DFT results

| Compound | Symmetry | System | Method | Remark | Result |
|---|---|---|---|---|---|
| Zn2Si3O8 | C2/m, #12 | Ga-for-Zn substitution, 1/6 substitution | r²SCAN+D3(BJ)-ATM | - | substitution energy 1.9 eV |
| ordered Zn0.25Cd0.75Se | P-43m, #215 | Hg-for-Zn substitution, 1/4 substitution | vdW-DF-cx | doubtful: it includes the strain energy of another functional's geometry | substitution energy 0.7 eV |
| La3IrPt | C2/m, #12 | (100) slab, film 14.2 angstroms in thickness | DFT-PBEsol | - | WF 2.7 eV |
| Nb4MoGe3 | I4/mcm, #140 | (101) slab, film 9.0 angstroms in thickness | HISS | doubtful: it includes the strain energy of another functional's geometry | surface energy per unit area 2.1 J/m^2 |
| hafnium lead carbide MAX phase | - | (11-20) slab, film 8.3 angstroms in thickness | rev-vdW-DF2 | - | WF 3.9 eV |
| OsIn3 | P4_2/mnm, #136 | - | DFT-PBEsol | - | theoretical band gap 0.3 eV |
| TiTaC2 | R-3m, #166 | Mo-for-Ti substitution (site 2 of 3), dopant: Mo, 25% | HSE12s | - | density of states N(E) averaged over approximately EF ± 0.4 eV 0.243 states/eV per atom |
| InAlPSb | Pmc21 | Si substituting for Sb, 1 in 8 | DFT (r2SCAN) | - | theoretical largest gap near EF 0.547 eV; theoretical E_gap (HOMO-LUMO) 0.000 eV |